DFT results

trigonal HfTaFe₄ in P3̄m1, #164 / r2SCAN (remark: doubtful: two programs disagree under PBEsol) / net magnetic moment μ 1.33 μB/atom
rutile MoO₂, ε_biax = +0.75% in the (110) plane / TM / net magnetic moment μ 0.67 μB/atom
tetragonal SrMnInP in P4/nmm, #129 / r2SCAN / net magnetic moment μ 1.10 μB/atom
tetragonal BaMnAs in P4/nmm, #129, pressurized to 4.5 GPa / BLYP (remark: doubtful: it relaxed to a cell whose proportions differ from the given one's by over 8%) / net magnetic moment μ 0.65 μB/atom
rhombohedral RaMoF₆ in R3̄m, #166, +2% biaxial strain parallel to (112̄0), zero out-of-plane strain / r2SCANh / net magnetic moment μ 0.25 μB/atom
tetragonal FeNi₉Zn₂ in P4/mmm, #123, pressurized to 7.5 GPa / rSCAN / net magnetic moment μ 0.63 μB/atom
monoclinic Ti₃Pt₅ in P2/m, #10 / r2SCAN / net magnetic moment μ 0.00 μB/atom
tetragonal Ir₃Co in I4/mmm, #139 / PBEsol+SOC / net magnetic moment μ 0.25 μB/atom
hexagonal Fe₄PtNi in P6/mmm, #191, ε_biax = -2% in the (0001) plane / PBEsol / net magnetic moment μ 1.23 μB/atom
Mn2Ga2Si in P-3m1, -1% biaxial strain in the (0001) plane / MGGAC / net magnetic moment μ 0.93 μB/atom
monoclinic CrIBr₂ in C2, #5, moments aligned ferromagnetically / HSE06 / net magnetic moment μ 0.75 μB/atom
rhombohedral Mn₂Cl₂BrI in R3m, #160 / rev-vdW-DF2 / net magnetic moment μ 1.67 μB/atom
tetragonal PtCuO₄ in I4₁md, #109 / SCAN+rVV10 / net magnetic moment μ 0.11 μB/atom
trigonal Ta₃Co₇FeAl in P3m1, #156 / HSE06 / net magnetic moment μ 1.35 μB/atom
cubic Fe₁₁Si₅ in Pm3̄m, #221 / r2SCAN / net magnetic moment μ 0.99 μB/atom
cubic NbMnPtAl in F4̄3m, #216 / OFR2 / net magnetic moment μ 0.19 μB/atom
monoclinic NiPd₅ in C2/m, #12 / PBEsol / net magnetic moment μ 0.45 μB/atom
tetragonal MnCu₃Zn₄ in P4/mmm, #123 / r2SCAN (remark: doubtful: it relaxed to a cell whose proportions differ from the given one's by over 8%) / net magnetic moment μ 0.47 μB/atom
L10 MnNi in P4/mmm, #123 / LDA / net magnetic moment μ 0.00 μB/atom
rhombohedral HfTaV₂O₆ in R3, #146, pressurized to 5 GPa / HSE06 / net magnetic moment μ 0.10 μB/atom
orthorhombic Sr₂Co₂CuO₅ in Amm2, #38, in the unit cell of Ca₂Co₂CuO₅ / r2SCAN / net magnetic moment μ 0.48 μB/atom
tetragonal FePd₃ in I4/mmm, #139 / PBEsol+SOC / net magnetic moment μ 1.00 μB/atom; vs experiment: FePd3 (Cu3Au type, Pm-3m): saturation moment per atom 1.09 μB (0 K, ordered state)
triclinic Mg₂CuAs₂O₈ in P1̄, #2 / AM05 / net magnetic moment μ 0.08 μB/atom
trigonal KCdCrBr₆ in P312, #149 / LDA / net magnetic moment μ 0.33 μB/atom
orthorhombic Fe₁₄AlSn in Cmmm, #65, ε_biax = +1% in the (010) plane / PBEsol / net magnetic moment μ 1.89 μB/atom
CrTe3Se8 in P-3m1 / TM / net magnetic moment μ 0.17 μB/atom
L12 Fe₃Ga, uniaxial [111] strain of +1.5%, laterally clamped / LDA / net magnetic moment μ 1.63 μB/atom
monoclinic Sr₂CoN₂O₈ in C2/m, #12, pressurized to 2 GPa / PBEsol / net magnetic moment μ 0.08 μB/atom
Mn2Co4SiGe in P4/mmm / WC / net magnetic moment μ 1.25 μB/atom
monoclinic FeCo₂S₄ in C2/m, #12 / PBEsol / net magnetic moment μ 0.16 μB/atom
hexagonal Mg₂LaSmCu₄ in P6̄m2, #187, -1% uniaxial strain parallel to [0001] / optB88-vdW+U / net magnetic moment μ 0.76 μB/atom
orthorhombic SbNiO₃ in Pnma, #62 / OFR2 (remark: not the ground state) / net magnetic moment μ 0.36 μB/atom